Formula	Space group	System	observed	Method	Remark	Result
SnPt2Hf2Ge	I-42d	(100) slab	-	r²SCAN+rVV10	-	surface formation energy 2.28 J m⁻²
LiHo3Se4	I4/mmm	-	-	r²SCAN	4f moments left out	magnetic moment per atom 0.00 μB per atom
NbSCl	Pmmn	-	-	vdW-DF3-opt2	-	volume per atom 19.3 Å3/atom
Cu2BaSiTe4	P3_121	-	-	a search for surface states (r²SCAN)	may differ on a face or cut of like energy	calculated part of the energy gap E_g taken up by surface states 0.24 eV; calculated in-gap extent of occupied surface states above the bulk VBM 0.00 eV; calculated intrusion of empty surface bands into the bulk gap 0.24 eV
CdAg2GeS4	Pna2_1	-	-	HSE06	-	magnetic moment per atom 0.00 μB per atom
CoTiPo	F-43m	-	-	r²SCAN	-	ΔH_f -0.01 eV/atom
rock-salt tantalum(IV) carbide	Fm-3m	nonmagnetic calculation	TaC (B1, Fm-3m): cohesive energy 1635 kJ/mol; TaC (rock salt, Fm-3m): density 14800 kg/m³	r²SCAN	-	density 14.43 g cm⁻³; E_coh 8.47 eV/atom; total DOS at the Fermi energy 0.299 per eV per atom
GaInSeS	R3m	-	-	r²SCAN+rVV10	-	volume per atom 25.4 Å3/atom
Bi2Al2Hf8N5	P-3m1	-	-	r²SCAN	-	density 11.76 g cm⁻³; E_compound − E_competing phases 66 meV per atom; E_coh 6.31 eV/atom; total DOS at the Fermi energy 0.38 per eV per atom
Gd3KO4Br2	P4/mmm	-	-	r²SCAN+rVV10	-	volume per atom 20.0 Å3/atom
Nb4Sc3MgBa8O24	Pm-3m	-	-	r²SCAN	-	ΔH_f -3.30 eV/atom
LaNb7O19	P-6c2	-	-	r²SCAN	-	density 5.36 g cm⁻³; E_compound − E_competing phases -2 meV per atom; E_coh 6.82 eV/atom
VSn2La12NaO24	R3	-	-	r²SCAN	-	ΔH_f -3.23 eV/atom
Pd3NaAsP5	C2/c	-	-	GGA-PBEsol	-	volume per atom 17.1 Å3/atom
aluminate sodalite Al6Sr4O12S	-	-	-	r²SCAN+rVV10	-	ΔH_f -3.27 eV/atom
K2Ni9B6	R-3c	-	-	r²SCAN	-	volume per atom 11.6 Å3/atom